exchange reaction NbCl5(g) + Si2H6(g) → NbHCl4(g) + SiH3SiH2Cl(g); transition-state theory with Eckart tunneling on PBE0-D3(BJ)//ωB97X-D3(BJ) (remark: not checked against measurements); log10 rate constant (cm3 molecule-1 s-1, 100 °C, high-P limit): -23.2; log10 rate constant (cm3 molecule-1 s-1, 200 °C, high-P limit): -21.3; log10 rate constant (cm3 molecule-1 s-1, 300 °C, high-P limit): -20.1; log10 rate constant (cm3 molecule-1 s-1, 400 °C, high-P limit): -19.2
gas-phase formation of MoO2BrCl and HBr from MoO2Br2 and HCl by protonolysis; transition-state theory with Eckart tunneling on ωB97M-V//ωB97X-D3(BJ) (remark: this method missed its lab check on rates); log10 rate constant (cm3 molecule-1 s-1, 100 °C, high-P limit): -22.0; log10 rate constant (cm3 molecule-1 s-1, 200 °C, high-P limit): -20.1; log10 rate constant (cm3 molecule-1 s-1, 300 °C, high-P limit): -18.9; log10 rate constant (cm3 molecule-1 s-1, 400 °C, high-P limit): -18.0
homogeneous gas reaction SiF4 + SiH3 → SiF3 + SiH3F (abstraction route); transition-state theory with Eckart tunneling on r2SCAN-D4//ωB97X-D3(BJ); log10 rate constant (cm3 molecule-1 s-1, 100 °C, high-P limit): -27.6; log10 rate constant (cm3 molecule-1 s-1, 200 °C, high-P limit): -24.4; log10 rate constant (cm3 molecule-1 s-1, 300 °C, high-P limit): -22.2; log10 rate constant (cm3 molecule-1 s-1, 400 °C, high-P limit): -20.7
addition reaction WOCl4 + NH3 → W(NH2)(OH)Cl4 in the gas phase; transition-state theory with Eckart tunneling on PBE0-D3(BJ)//ωB97X-D3(BJ) (remark: not checked against measurements; may be far slower at low pressure); log10 rate constant (cm3 molecule-1 s-1, 100 °C, high-P limit): -29.6; log10 rate constant (cm3 molecule-1 s-1, 200 °C, high-P limit): -26.1; log10 rate constant (cm3 molecule-1 s-1, 300 °C, high-P limit): -23.9; log10 rate constant (cm3 molecule-1 s-1, 400 °C, high-P limit): -22.2
gas-phase reaction SiCl3(CH2CH2CH3) + Si(NH2)(OSiH3)3 → SiCl2(NH2)(CH2CH2CH3) + SiCl(OSiH3)3, second reactant: a molecular model of an amino group on oxide; surface modeled: silicon oxynitride; transition-state theory with Eckart tunneling on r2SCAN-D4//ωB97X-D3(BJ) (remark: not checked against measurements; another path may be far faster); log10 rate constant (cm3 molecule-1 s-1, 100 °C, high-P limit): -26.1; log10 rate constant (cm3 molecule-1 s-1, 200 °C, high-P limit): -24.6; log10 rate constant (cm3 molecule-1 s-1, 300 °C, high-P limit): -23.5; log10 rate constant (cm3 molecule-1 s-1, 400 °C, high-P limit): -22.7
the gas-phase protolysis SiH3N(CH3)2 + HCOOH → SiH2(N(CH3)2)(OCHO) + H2; transition-state theory with Eckart tunneling on CCSD(T)//ωB97X-D3(BJ) (remark: the same calculation in ωB97M-V missed its lab check on rates); log10 rate constant (cm3 molecule-1 s-1, 100 °C, high-P limit): -28.2; log10 rate constant (cm3 molecule-1 s-1, 200 °C, high-P limit): -25.5; log10 rate constant (cm3 molecule-1 s-1, 300 °C, high-P limit): -23.7; log10 rate constant (cm3 molecule-1 s-1, 400 °C, high-P limit): -22.4
gas-phase reaction C6H5NH2 + Si(OH)3(Si(OH)3) → SiH(OH)3 + Si(OH)3(NHC6H5), second reactant: a molecular model of an oxygen vacancy, which is an Si-Si bond; surface modeled: silica; transition-state theory with Eckart tunneling on r2SCAN-D4//ωB97X-D3(BJ) (remark: not checked against measurements; another path may be far faster); log10 rate constant (cm3 molecule-1 s-1, 100 °C, high-P limit): -32.4; log10 rate constant (cm3 molecule-1 s-1, 200 °C, high-P limit): -29.2; log10 rate constant (cm3 molecule-1 s-1, 300 °C, high-P limit): -27.1; log10 rate constant (cm3 molecule-1 s-1, 400 °C, high-P limit): -25.6
exchange reaction SiBr4(g) + BH3(g) → SiHBr3(g) + BH2Br(g); transition-state theory with Eckart tunneling on CCSD(T)//ωB97X-D3(BJ) (remark: not checked against measurements; its basis overbinds saddles with such heavy atoms, so the barrier is probably too low); log10 rate constant (cm3 molecule-1 s-1, 100 °C, high-P limit): -22.1; log10 rate constant (cm3 molecule-1 s-1, 200 °C, high-P limit): -20.2; log10 rate constant (cm3 molecule-1 s-1, 300 °C, high-P limit): -18.9; log10 rate constant (cm3 molecule-1 s-1, 400 °C, high-P limit): -17.9
gas-phase abstraction Ir(EtCp)(cod) + H → Ir(cyclo[CH2CH2CHCHCH2CHCHCH])(EtCp) + H2, cod: 1,5-cyclooctadiene; transition-state theory with Eckart tunneling on r2SCAN-D4//ωB97X-D3(BJ) (remark: not checked against measurements); log10 rate constant (cm3 molecule-1 s-1, 100 °C, high-P limit): -9.1; log10 rate constant (cm3 molecule-1 s-1, 200 °C, high-P limit): -9.4; log10 rate constant (cm3 molecule-1 s-1, 300 °C, high-P limit): -9.5; log10 rate constant (cm3 molecule-1 s-1, 400 °C, high-P limit): -9.6
gas-phase formation of Al(CH3)2Cl and CH4 from Al(CH3)3 and HCl by protonolysis; transition-state theory with Eckart tunneling on PBE0-D3(BJ)//ωB97X-D3(BJ) (remark: the same calculation in ωB97M-V missed its lab check on rates; overstated, as the saddle lies below the reactants); log10 rate constant (cm3 molecule-1 s-1, 100 °C, high-P limit): -11.3; log10 rate constant (cm3 molecule-1 s-1, 200 °C, high-P limit): -11.6; log10 rate constant (cm3 molecule-1 s-1, 300 °C, high-P limit): -11.7; log10 rate constant (cm3 molecule-1 s-1, 400 °C, high-P limit): -11.8
gas-phase abstraction Ir(EtCp)(cod) + H → Ir(cyclo[C(CHCH3)CHCHCHCH])(cod) + H2, cod: 1,5-cyclooctadiene; transition-state theory with Eckart tunneling on PW6B95-D3(BJ)//ωB97X-D3(BJ) (remark: not checked against measurements); log10 rate constant (cm3 molecule-1 s-1, 100 °C, high-P limit): -11.9; log10 rate constant (cm3 molecule-1 s-1, 200 °C, high-P limit): -11.6; log10 rate constant (cm3 molecule-1 s-1, 300 °C, high-P limit): -11.4; log10 rate constant (cm3 molecule-1 s-1, 400 °C, high-P limit): -11.3
gas-phase reaction CoCp(CO) + Si(OH)(NH2)3 → CoH(OSi(NH2)3)Cp(CO), second reactant: a molecular model of a silanol on nitride; surface modeled: silicon nitride; transition-state theory with Eckart tunneling on PW6B95-D3(BJ)//ωB97X-D3(BJ) (remark: not checked against measurements; needs a change of spin, so may be far slower); decadic logarithm of the infinite-pressure rate coefficient in cm³ s⁻¹ molecule⁻¹ for the singlet route at 100 °C: -31.0; decadic logarithm of the infinite-pressure rate coefficient in cm³ s⁻¹ molecule⁻¹ for the singlet route at 200 °C: -28.1; decadic logarithm of the infinite-pressure rate coefficient in cm³ s⁻¹ molecule⁻¹ for the singlet route at 300 °C: -26.1; decadic logarithm of the infinite-pressure rate coefficient in cm³ s⁻¹ molecule⁻¹ for the singlet route at 400 °C: -24.7